{"compound": "Au3Ga4GeLa2", "space_group": "P-4m2, #115", "method": "r2SCAN", "DOS at the Fermi level [per eV per atom]": 0.36}
{"compound": "C4Ca3Ru", "space_group": "C2/m, #12", "method": "r2SCAN", "DOS at the Fermi level [per eV per atom]": 0.046}
{"compound": "Ba4Th3PuN8", "space_group": "R-3m", "method": "r2SCAN", "DOS at the Fermi level [per eV per atom]": 0.010}
{"compound": "Pd8TaZn2", "space_group": "C2/m, #12", "method": "r2SCAN", "DOS at the Fermi level [per eV per atom]": 0.54}
{"compound": "Eu2O7Pt2 pyrochlore", "method": "r2SCAN", "DOS at the Fermi level [per eV per atom]": 0.46}
{"compound": "AuSiY", "space_group": "Pmmm, #47", "method": "r2SCAN", "DOS at the Fermi level [per eV per atom]": 0.37}
{"compound": "Pd2AgSi4", "space_group": "R-3m", "method": "r2SCAN", "DOS at the Fermi level [per eV per atom]": 0.33}
{"compound": "Li2AgMnBr6", "space_group": "P1", "method": "r2SCAN+U+rVV10", "DOS at the Fermi level [per eV per atom]": 0.19}
{"compound": "Zr2Pd2Cu2InAl", "space_group": "P-4m2", "method": "r2SCAN", "DOS at the Fermi level [per eV per atom]": 0.37}
{"compound": "HfLaZn17", "space_group": "R3m, #160", "method": "r2SCAN", "DOS at the Fermi level [per eV per atom]": 0.18}
{"compound": "Mg3PtGa3", "space_group": "C2/m", "method": "r2SCAN", "DOS at the Fermi level [per eV per atom]": 0.26}
{"compound": "AgSnZn", "space_group": "I4/mmm, #139", "method": "r2SCAN", "DOS at the Fermi level [per eV per atom]": 0.26}
{"compound": "Br3La3Si", "space_group": "I4132, #214", "method": "r2SCAN+rVV10", "DOS at the Fermi level [per eV per atom]": 0.39}
{"compound": "BiHf2Pt9", "space_group": "P4/mmm, #123", "method": "r2SCAN", "DOS at the Fermi level [per eV per atom]": 0.29}
{"compound": "Ca2In3La", "space_group": "Cmmm, #65", "method": "r2SCAN", "DOS at the Fermi level [per eV per atom]": 0.43}
{"compound": "AsNi5Pt6", "space_group": "Immm, #71", "method": "r2SCAN", "DOS at the Fermi level [per eV per atom]": 0.86}
{"compound": "Ag3SnY4", "space_group": "I4/mmm, #139", "method": "r2SCAN", "DOS at the Fermi level [per eV per atom]": 0.60}
{"compound": "Bi2CuPd5", "space_group": "Pmma, #51", "method": "r2SCAN", "DOS at the Fermi level [per eV per atom]": 0.49}
{"compound": "orthorhombic tungsten monophosphide", "method": "r2SCAN", "DOS at the Fermi level [per eV per atom]": 0.37}
{"compound": "As2AuHf6", "space_group": "P-62m, #189", "method": "r2SCAN", "DOS at the Fermi level [per eV per atom]": 0.50}
{"compound": "As3BaZn3", "space_group": "Pm-3n, #223", "method": "r2SCAN", "DOS at the Fermi level [per eV per atom]": 0.14}
{"compound": "CaScZn2", "space_group": "P4/mmm", "method": "r2SCAN", "DOS at the Fermi level [per eV per atom]": 0.48}
{"compound": "BaRh6Ge3Si", "space_group": "P-6m2", "method": "r2SCAN", "DOS at the Fermi level [per eV per atom]": 0.39}
{"compound": "Ca2Rh4ZnGa3", "space_group": "P-4m2", "method": "r2SCAN", "DOS at the Fermi level [per eV per atom]": 0.32}
{"compound": "BaGe2In6", "space_group": "P4/mmm, #123", "method": "r2SCAN", "DOS at the Fermi level [per eV per atom]": 0.48}
{"compound": "Pt3Sc4Sn", "space_group": "R-3m, #166", "method": "r2SCAN", "DOS at the Fermi level [per eV per atom]": 0.58}
{"compound": "Ca2IrPdSn4", "space_group": "Amm2, #38", "method": "r2SCAN", "DOS at the Fermi level [per eV per atom]": 0.37}
{"compound": "B4HoRh4", "space_group": "P42/nmc, #137", "method": "r2SCAN", "DOS at the Fermi level [per eV per atom]": 0.46}
{"compound": "Y2Mn3Si5", "space_group": "Cm", "method": "r2SCAN", "DOS at the Fermi level [per eV per atom]": 0.43}
{"compound": "CHf2In2", "space_group": "R-3m, #166", "method": "r2SCAN", "DOS at the Fermi level [per eV per atom]": 0.33}
{"compound": "AlCaZn", "space_group": "Imm2, #44", "method": "r2SCAN", "DOS at the Fermi level [per eV per atom]": 0.37}
{"compound": "Ba4Mg3Ga", "space_group": "P4/mmm", "method": "r2SCAN", "DOS at the Fermi level [per eV per atom]": 0.78}